Task: estimate the optB86b-vdW on r2SCAN geometries result for ruthenium diffusing by the vacancy mechanism in ScAl (space group Pm-3m) (occupying the Al lattice site, associated with a missing Al atom) (remark: the same calculation in r2SCAN missed its lab check; the whole cell distorts, so it may depend on the cell's size; an upper bound).
Answer: Ea for diffusion at constant cv 2.50 eV

Q: What does r2SCAN + harmonic transition-state theory give for P migration by the interstitial mechanism in TiAlN2 (space group I41/amd) (at rest P takes a site of N and pushes that atom out, in the fastest direction, within the (001) plane, under 1 bar each of PH3 and H2, as if the solution stayed dilute and no compound formed) (remark: not checked against measurements; the small cell strains the interstitial, raising its energy; the small cell strains the saddle, raising its energy; one saddle of the network is mostly a move of host atoms, with an assumed prefactor)?
A: The log10 permeability in atoms/(m·s) at 100 °C is -108.3, the log10 permeability in atoms/(m·s) at 400 °C is -49.8 and the log10 permeability in atoms/(m·s) at 800 °C is -22.6.

Task: estimate the RPBE result for pseudomorphic Ti on bare cubic TaN(100) (remark: the same calculation in r2SCAN+rVV10 missed its lab check on wetting; depends on the slab's thickness, as the crystal is unstable; a layer relaxed to another structure in this method; a soft, vacancy-free slab, unlike the real crystal).
Answer: ΔE per atom for adding monolayer 1 from unstrained bulk metal (< 0 for wetting) -0.18 eV, formation energy of the first monolayer per unit area, from the bulk metal and the bare substrate -0.29 J/m2 and energy released per atom on forming the first monolayer from free gas-phase atoms (positive if exothermic) 4.99 eV

Q: What does LAK on r2SCAN geometries give for an In atom (bonded to 5 O at 2.05 to 2.49 Å) in amorphous In-Ga oxide (In:Ga = 2:1) (defect-free, quenched sample 6) (remark: such values missed their lab check, which had only other elements; a learned potential made the glass)?
A: The ¹¹⁵In quadrupolar coupling constant C_Q is 171 MHz.

Q: What does PBEsol on HSE06 geometries give for N on O's site next to Zn on Ga's site in beta-Ga2O3 (space group C2/m) (charge +2, spin 1, on the Ga site with 4 O at a mean 1.84 Å and the O site with 3 Ga at a mean 1.91 Å, about C1 symmetry, nucleus: O with 2 Ga at 1.81 to 1.89 Å and 1 Zn at 1.86 Å, 2.96 Å from the atom with the most spin) (remark: the ground state is unsure)?
A: The isotropic ¹⁷O hyperfine constant A_iso is -5.37 MHz, the anisotropic ¹⁷O hyperfine coupling constant b (A∥ = a + 2b) is -2.88 MHz, the ¹⁷O quadrupole coupling constant is 6.13 MHz and the Voronoi spin population of the atom is 0.033 electrons.

Task: estimate the LAK with a full core hole on r2SCAN geometries result for an O atom (neighbours Zn at 2.00 Å (which has 4 O), In at 2.07 Å (6 O), In at 2.15 Å (6 O), Zn at 2.16 Å (5 O)) in a-InZnO (In:Zn = 2:1) (pristine, quenched model 8, 1 eV broadening, energies calibrated against the measured ZnO peak) (remark: such values missed their lab check; a learned potential made the glass).
Answer: O K-edge onset energy (σ = 0.25 Mb) 531.48 eV, center of gravity of the O K-edge absorption from 528 to 548 eV 538.45 eV, position of the 1st of 3 absorption peaks at the O K edge 534.2 eV, energy of the 2nd of 3 peaks in the O K-edge XANES 538.6 eV and position of the 3rd of 3 oxygen K-edge X-ray absorption peaks 545.4 eV

Q: What does DFT (r2SCAN) give for an O atom (bonded to 2 Ga and 1 Zn; 2.80 Å from the defect) at an O vacancy holding one H (charge +1; as H on metal; the missing O was bonded to 3 Ga; nearest metals Ga at 1.7 Å, Ga at 1.8 Å, Ga at 2.6 Å, Ga at 3.3 Å and Ga at 3.4 Å) in a-GaZnO (Ga:Zn = 5:1) (remark: not checked against measurements; a learned potential made the glass; includes a lasting rearrangement of the glass; without the cell's charged background, about 0.2 eV higher per unit of positive charge; with the core hole its sign may differ)?
A: The initial-state chemical shift of the O 1s binding energy from its mean in the defect-free film is 0.44 eV and the O 1s binding energy shift in the initial-state approximation, relative to the same atom without the defect is 0.24 eV.

Task: estimate the PBEsol on r2SCAN geometries result for Au migration by the vacancy mechanism in RhSi (space group Pnma) (on Rh's site, paired with a vacancy of Rh, axes b < a < c) (remark: not checked against measurements).
Answer: binding energy of the solute–vacancy pair (positive values mean binding) 0.41 eV